Calculated properties

amorphous HfO2 film surface with an areal OH density of 6.7/nm², reaction O-H* + Hf(OtBu)4 → O-Hf(OtBu)3* + tBuOH (Hf(OtBu)4 = tetrakis(tert-butoxo)hafnium) at a full inhibitor layer of acetylacetone (enol) (bound by Hacac + OH* → C5H7O2* + H2O; 3.3 per nm²), less one molecule per cell,, 1.19 nm² cell by optB88-vdW//r2SCAN+rVV10 (remark: not checked against measurements; a surface atom is drawn up, over an unknown barrier; one patch of a glass that a learned potential made) → E(adsorbed products) − E(separated reactants) 0.23 eV, energy of the separated products relative to the separated reactants 0.72 eV
amorphous multicomponent oxide with In, Ga and Zn cations in a mole ratio of 5:1:6, Ga atom (bonded to 5 O; 3.08 Å from the defect) at interstitial H (charge -1; as H on metal; nearest metals Zn at 1.6 Å, In at 2.0 Å, Zn at 3.0 Å, Ga at 3.1 Å and Zn at 3.2 Å) by LAK on r2SCAN geometries (remark: such values missed their lab check; a learned potential made the glass; usually not the lowest form at this charge; the sign means little, as η is near 1) → quadrupole interaction constant C_Q of the ⁷¹Ga nucleus -14.2 MHz
(101) surface of α-cristobalite SiO2 with a single-silanol density of 4.9 nm⁻², etch step (*O)3SiBr + HCl(g) → (*O)3SiCl + HBr(g) (HCl replacing Br), 1.63 nm² cell by transition-state theory on HSE06-D3(BJ)//r2SCAN+rVV10 (remark: r2SCAN+rVV10 missed its lab check on barriers) → base-10 logarithm of the reaction rate in s⁻¹ per unoccupied site, starting from the gaseous reactant at 1 Torr and 25 °C -24.3, base-10 logarithm of the reaction rate in s⁻¹ per unoccupied site, starting from the gaseous reactant at 1 Torr and 250 °C -12.8, base-10 logarithm of the reaction rate in s⁻¹ per unoccupied site, starting from the gaseous reactant at 1 Torr and 600 °C -6.6, log10 of the rate constant in s⁻¹ for reaction from the adsorbed state at 25 °C -21.5, log10 of the rate constant in s⁻¹ for reaction from the adsorbed state at 250 °C -7.0, log10 of the rate constant in s⁻¹ for reaction from the adsorbed state at 600 °C 0.8
a-Si3N4 with 4.3 NH2/nm² and 4.3 NH/nm², surface N atom (bonded to 2 H and Si, and to Hf of the adsorbate; 0.1 Å above the adsorbate-free surface's top heavy atom) beside intact adsorbed HfCl4, coverage 0.86 per nm² by r2SCAN ΔSCF on r2SCAN+rVV10 geometries (remark: its lab check passed, but had no case like this; one small patch, and a learned potential made the glass; the surface is metastable, as it has a lower form) → EB(N 1s) (adsorbate-free surface E_vac = 0, calibrated to one experimental line) 403.41 eV, N 1s BE shift from the substrate signal 2.39 eV, initial-state N 1s chemical shift referenced to the substrate signal 1.73 eV, final-state contribution to the N 1s core-level shift relative to the substrate peak 0.66 eV
reaction Ta(N(CH3)2)5* → Ta(CH3NCH2)(N(CH3)2)4* + H* on N-terminated ε-TaN(10-11) by harmonic transition-state theory on r2SCAN+rVV10//rev-vdW-DF2 (remark: the same calculation in rev-vdW-DF2 missed its lab check on barriers) → log10(k1/s⁻¹), forward step, T = 200 °C 10.7, log10(k1/s⁻¹), forward step, T = 300 °C 11.1, log10(k1/s⁻¹), forward step, T = 400 °C 11.3, log10 kb (s⁻¹ per site, unit coverages) at 300 °C -3.2, log10 of the reactive uptake coefficient per gas-surface collision at T = 300 °C 0.0
amorphous multicomponent oxide with In, Ga and Zn cations in a mole ratio of 4:1:1, In atom (neighbours O at 2.13, 2.14, 2.17, 2.27 and 2.34 Å; H at 1.85 Å; nearest metal In at 3.15 Å; 1.84 Å from the defect) at interstitial H (charge -1; as H on metal; nearest metals In at 1.8 Å, In at 1.9 Å, Zn at 3.1 Å, In at 3.3 Å and Ga at 3.3 Å) by HSE06 ΔSCF on r2SCAN geometries (remark: not checked against measurements; a learned potential made the glass; usually not the lowest form at this charge; without the cell's charged background, about 0.2 eV higher per unit of positive charge) → In 3d core-level binding energy shift relative to the In average in the defect-free film -0.04 eV
GaCl3 adsorption on Si(100)-2×1 with a single H on each atom of every dimer, coverage 0.85 per nm², intact by RPBE-D3//r2SCAN+rVV10 (remark: not checked against measurements; counts from the monomer, though the vapour can be largely dimers; at best metastable, as a reacted form is lower in r2SCAN+rVV10) → adsorption energy E_ads (negative = exothermic) -0.56 eV
short-circuited SrRuO3/PbZr0.5Ti0.5O3/SrRuO3 (001) capacitor with a tetragonal P4mm film and SrO-terminated electrodes, 17 cation planes thick, ending in (Zr,Ti)O2, ordered alloy, cubic perovskite SrRuO3 strained to fit the film, abrupt single-domain model, planes counted from the interface that the polarization points away from by r2SCAN+rVV10 (remark: not checked against measurements) → average atoms-in-molecules (AIM) charge per cation in cation layer 1 2.46 e, average atoms-in-molecules (AIM) charge per cation in cation layer 2 1.41 e, average atoms-in-molecules (AIM) charge per cation in cation layer 3 2.47 e, average atoms-in-molecules (AIM) charge per cation in cation layer 4 1.41 e, average atoms-in-molecules (AIM) charge per cation in cation layer 5 2.47 e, average atoms-in-molecules (AIM) charge per cation in cation layer 6 1.41 e
bare CoSi2(111) slab whose topmost trilayer is Si–Co–Si, C atom (bonded to 3 H and N; one of 2 alike) of intact adsorbed HNMe2, coverage 0.91 per nm² by RPBE ΔSCF on r2SCAN+rVV10 geometries (remark: not checked against measurements) → core-level C 1s binding-energy shift (relative to C bonded to 3 H and N in gaseous HNMe2, after adding the adsorbate-free surface's work function) -0.30 eV
amorphous InGaZnO4, In atom (neighbours O at 2.01, 2.11, 2.16 and 2.30 Å; H at 1.75 Å; nearest metal Ga at 3.01 Å; 1.75 Å from the defect) at an O vacancy holding one H (charge -1; as H on metal; the missing O was bonded to 3 In and 1 Zn; nearest metals Zn at 1.6 Å, In at 2.0 Å, In at 2.3 Å, In at 2.5 Å and Ga at 3.6 Å) by DFT-r2SCAN (remark: not checked against measurements; a learned potential made the glass; metals trap two of the electrons, and in HSE06 such forms are almost never as stable as charge +1; without the cell's charged background, about 0.2 eV higher per unit of positive charge; with the core hole its sign may differ) → initial-state ΔBE(In 1s) vs. the In mean in the defect-free film -0.01 eV, initial-state chemical shift of the In 1s XPS binding energy from the same atom's defect-free value 0.02 eV
otherwise H-terminated Ge(001)-(2×1), reaction Ge2H6(g) → Ge2H5* + H* (dissociative adsorption) at the two atoms of one dimer (bare Ge and bare Ge), 2.56 nm² cell by rev-vdW-DF2//r2SCAN+rVV10 (remark: r2SCAN+rVV10 missed its lab check on barriers) → activation energy from the adsorbed state 0.60 eV, apparent activation energy (TS relative to the separated reactants) 0.12 eV, Ea,rev 1.74 eV, overall reaction barrier, maximum energy rise from any state to a subsequent state 0.60 eV
gaseous GeCl(OH), name: chloro(hydroxo)germanium by ωB97M-V//ωB97X-D3(BJ) → Cl 3p weight in the hole orbital created by vertical ionization 36 %, Ge 4s weight in the hole orbital created by vertical ionization 29 %, Ge 4p weight in the hole orbital created by vertical ionization 21 %, O 2p weight in the hole orbital created by vertical ionization 9 %, rms radius of the hole orbital for vertical ionization 1.9 Å